DFT results

SrPbHg6Ti8O24 (R-3) by DFT-r2SCAN → net magnetic moment μ 0.00 μB/atom
anatase TiO2 (I41/amd) by optB86b-vdW → net magnetic moment μ 0.00 μB/atom
Ti3O4 (C2/m) by r²SCAN+U → net magnetic moment μ 0.00 μB/atom
Hf3Be2Ge2 (Immm) by DFT-r2SCAN → net magnetic moment μ 0.00 μB/atom
Li4RhPd6P6 (Im-3m) by DFT-r2SCAN → net magnetic moment μ 0.00 μB/atom
Mo2P (P21/m) by DFT-r2SCAN → net magnetic moment μ 0.00 μB/atom
TaSi (Pnma) by DFT-r2SCAN → net magnetic moment μ 0.00 μB/atom
InGa4Al5Sb8As2 (P2) by r²SCANh → net magnetic moment μ 0.00 μB/atom
TiGe3O8 (Immm) by DFT-r2SCAN → net magnetic moment μ 0.00 μB/atom
Zr3Si2 (P4/mbm) by DFT-PBEsol → net magnetic moment μ 0.00 μB/atom
Ti6Ta2CN7 (R-3m) by DFT-r2SCAN → net magnetic moment μ 0.00 μB/atom
Ge19S22 (Amm2) by r²SCAN+D4 → net magnetic moment μ 0.00 μB/atom
TiAg2C (I4/mmm) by DFT-r2SCAN → net magnetic moment μ 0.00 μB/atom
Ag2HgSnS4 (I-42m) by r²SCAN+rVV10 → net magnetic moment μ 0.00 μB/atom
TcC (Pm-3m) by DFT-r2SCAN → net magnetic moment μ 0.00 μB/atom
Y4CoN5 (Immm) by DFT-r2SCAN → net magnetic moment μ 0.00 μB/atom
Na5Cd12In12 (I-43m) by DFT-r2SCAN → net magnetic moment μ 0.00 μB/atom
Li3MgB6C6 (P312) by DFT-r2SCAN → net magnetic moment μ 0.00 μB/atom
MoSb2O6 (Aea2) by DFT-r2SCAN → net magnetic moment μ 0.00 μB/atom
Ba5Ta4O15 (P-3m1) by DFT-r2SCAN → net magnetic moment μ 0.00 μB/atom
ReO3 (P6/mmm) by DFT-r2SCAN (remark: the magnetic order is undecided) → net magnetic moment μ 0.09 μB/atom
CuNi2O3 (C2/m) by r²SCAN+U+rVV10 → net magnetic moment μ 0.00 μB/atom
garnet-type La3Sc2Ga3O12 by r²SCANh → net magnetic moment μ 0.00 μB/atom
cubic perovskite PbMoO3 by DFT-r2SCAN → net magnetic moment μ 0.00 μB/atom
Fe3S (P4/nmm) by DFT-r2SCAN (remark: the magnetic order is undecided) → net magnetic moment μ 2.03 μB/atom
CsLiGa2S2Br4 (P1) by DFT-HSE06 → net magnetic moment μ 0.00 μB/atom
ScGeSbTe4 (Pnma) by DFT-r2SCAN → net magnetic moment μ 0.00 μB/atom
KLiTe (P63/mmc) by HSE06+D3 → net magnetic moment μ 0.00 μB/atom
La2P3N7 (P-421m) by DFT-r2SCAN → net magnetic moment μ 0.00 μB/atom
Zr4BeB3N2 (R3m) by DFT-r2SCAN → net magnetic moment μ 0.00 μB/atom
Fe5Co5Al6Si4 (I-4) by DFT-PBEsol → net magnetic moment μ 0.00 μB/atom
Ba3Ag2Si2Te8 (I-42d) by r²SCAN+rVV10 → net magnetic moment μ 0.00 μB/atom